Q: What does r²SCAN+rVV10 give for orthorhombic BaPbHf₂O₆ (Pmm2) (remark: doubtful: it includes the strain energy of another functional's geometry)?
A: The E_f is -3.37 eV per atom.

Task: estimate the GGA-PBEsol result for a 2D slab of TiSnS₄.
Answer: E_f -0.81 eV per atom